DFT results

Calculations on monoclinic LiLa2MoO6 (P21/c) with r²SCAN+U yield an elastic constant C44 of 72.2 GPa, an elastic constant C55 of 61.7 GPa, an elastic constant C66 of 48.6 GPa, an elastic constant C15 of 15.9 GPa, an elastic constant C25 of -9.7 GPa and an elastic constant C35 of -3.3 GPa.
Calculations on rhombohedral AgCoF3 (R-3c) with r²SCAN+U yield an average Bader charge of Ag of 0.80 e, an average Bader charge of Co of 1.55 e and an average Bader charge of F of -0.78 e.
Calculations on tetragonal Y2Pt4Ga3Sn (P-4m2) with DFT-r2SCAN yield an unscreened Drude plasma energy of 4.29 eV, a minimum unscreened plasma energy over polarizations of 3.46 eV, a lowest plasmon energy of 14.33 eV, a −Re(ε)/Im(ε) at a wavelength of 633 nm of 0.24, an absorptance averaged over the solar spectrum in the opaque limit of 41 % and a daylight transmittance of a 10 nm film of 32 %.
With r²SCAN+U, we obtain for rhombohedral NiFe(BO3)2 (R-3) a real part of the dielectric function at 633 nm of 2.2 and a dielectric loss factor ε″ at 633 nm wavelength of 1.7.